Simulation summary

HSE06 on r²SCAN geometries run on amorphous Ga-Zn-O with Ga:Zn = 1:1, O atom (bonded to 2 Ga and 1 Zn; 3.25 Å from the defect) at an O vacancy (charge 0; the missing O was bonded to 2 Ga and 1 Zn; nearest metals Ga at 1.4 Å, Zn at 1.8 Å, Ga at 2.0 Å, Zn at 3.1 Å and Zn at 3.2 Å) (remark: such values missed their lab check; a learned potential made the glass) finished: ¹⁷O C_Q = -3.41 MHz
LAK on r²SCAN geometries run on amorphous InGaZnO4 of low density (5.24 g/cm³), O atom (bonded to 1 In and 2 Zn; to 1 In, 1 Ga and 2 Zn without the defect; 3.05 Å from the defect) at interstitial H (charge -1; as a hydroxyl; nearest metals Zn at 2.5 Å, Zn at 2.6 Å, In at 2.8 Å, Ga at 2.9 Å and Zn at 3.1 Å) (remark: such values missed their lab check; a learned potential made the glass; the structure isn't a minimum in HSE06; metals trap two of the electrons, and in HSE06 such forms are almost never as stable as charge +1) finished: ¹⁷O C_Q = 4.17 MHz
LAK on r²SCAN geometries run on amorphous Ga-Zn-O with Ga:Zn = 5:1, O atom (bonded to 3 Ga; 3.82 Å from the defect) at interstitial H (charge -1; as H on metal; nearest metals Zn at 1.6 Å, Ga at 1.7 Å, Ga at 3.0 Å, Ga at 3.1 Å and Ga at 3.6 Å) (remark: such values missed their lab check; a learned potential made the glass; usually not the lowest form at this charge) finished: ¹⁷O C_Q = 5.30 MHz
LAK on r²SCAN geometries run on a-In–Ga–Zn–O with cation ratio In:Ga:Zn = 3:2:1, O atom (bonded to 3 In and 1 Zn at 2.09 to 2.19 Å), quenched, defect-free, sample ID 4 (remark: such values missed their lab check; a learned potential made the glass) finished: ¹⁷O C_Q = -2.40 MHz
LAK on r²SCAN geometries run on amorphous In-Ga-Zn oxide (In:Ga:Zn = 1:2:1), O atom (bonded to 2 Ga and 1 Zn at 1.86 to 1.98 Å), defect-free, quenched sample 7 (remark: such values missed their lab check; a learned potential made the glass) finished: ¹⁷O C_Q = 4.96 MHz
LAK on r²SCAN geometries run on amorphous In-Zn-O with In:Zn = 5:1, O atom (bonded to 3 In and 1 Zn at 2.03 to 2.32 Å), quenched, defect-free, sample ID 4 (remark: such values missed their lab check; a learned potential made the glass) finished: ¹⁷O C_Q = 4.29 MHz
r²SCAN run on amorphous Ga-Zn oxide (Ga:Zn = 2:1), O atom (bonded to 3 Ga; 3.63 Å from the defect) at interstitial H (charge -1; as H on metal; nearest metals Ga at 1.5 Å, Zn at 2.4 Å, Ga at 2.5 Å, Ga at 2.9 Å and Ga at 3.3 Å) (remark: such values missed their lab check; a learned potential made the glass; usually not the lowest form at this charge) finished: ¹⁷O C_Q = 5.10 MHz, asymmetry ηQ of the quadrupole coupling tensor = 0.66
r²SCAN run on amorphous Ga-Zn oxide (Ga:Zn = 1:5), O atom (bonded to 4 Zn; 3.79 Å from the defect) at interstitial H (charge -1; as a hydroxyl; nearest metals Zn at 2.3 Å, Zn at 2.3 Å, Zn at 2.4 Å, Zn at 2.4 Å and Zn at 2.5 Å) (remark: such values missed their lab check; a learned potential made the glass; it may ionize in a larger cell; metals trap two of the electrons, and in HSE06 such forms are almost never as stable as charge +1; includes a lasting rearrangement of the glass) finished: ¹⁷O C_Q = 1.48 MHz, asymmetry ηQ of the quadrupole coupling tensor = 0.79
LAK on r²SCAN geometries run on amorphous In-Ga-O with In:Ga = 1:5, O atom (bonded to 1 In and 2 Ga; 2.68 Å from the defect) at an O vacancy holding one H (charge -1; as H on metal; the missing O was bonded to 1 In and 2 Ga; nearest metals Ga at 1.8 Å, In at 2.1 Å, Ga at 2.1 Å, Ga at 3.4 Å and Ga at 3.6 Å) (remark: such values missed their lab check; a learned potential made the glass; metals trap two of the electrons, and in HSE06 such forms are almost never as stable as charge +1) finished: ¹⁷O C_Q = 4.59 MHz
HSE06 on r²SCAN geometries run on a-In–Ga–Zn–O with cation ratio In:Ga:Zn = 1:4:1, O atom (bonded to 1 In, 1 Ga and 1 Zn; to 1 In, 1 Ga and 2 Zn without the defect; 3.99 Å from the defect) at an O vacancy (charge +2; the missing O was bonded to 2 Ga and 1 Zn; nearest metals Zn at 2.0 Å, Ga at 2.3 Å, Ga at 2.6 Å, In at 3.0 Å and Ga at 3.7 Å) (remark: such values missed their lab check; a learned potential made the glass; includes a lasting rearrangement of the glass) finished: ¹⁷O C_Q = 5.39 MHz
LAK on r²SCAN geometries run on amorphous In-Ga-O with In:Ga = 2:1, O atom (of a hydroxyl; neighbours In at 2.15 Å (which has 5 O), In at 2.18 Å (7 O), In at 2.32 Å (5 O); H at 1.006 Å; 1.01 Å from the defect) at interstitial H (charge -1; as a hydroxyl; nearest metals Ga at 2.4 Å, In at 2.5 Å, In at 2.7 Å, In at 2.7 Å and In at 2.8 Å) (remark: such values missed their lab check; a learned potential made the glass; metals trap two of the electrons, and in HSE06 such forms are almost never as stable as charge +1) finished: ¹⁷O C_Q = -3.70 MHz, asymmetry ηQ of the quadrupole coupling tensor = 0.61
r²SCAN run on amorphous In-Zn-O with In:Zn = 2:1, O atom (bonded to 3 In and 1 Zn; 3.73 Å from the defect) at interstitial H (charge -1; as a hydroxyl; nearest metals In at 2.5 Å, Zn at 2.5 Å, In at 2.6 Å, In at 2.7 Å and In at 3.0 Å) (remark: such values missed their lab check; a learned potential made the glass; it may ionize in a larger cell; metals trap two of the electrons, and in HSE06 such forms are almost never as stable as charge +1) finished: ¹⁷O C_Q = 2.37 MHz, asymmetry ηQ of the quadrupole coupling tensor = 0.38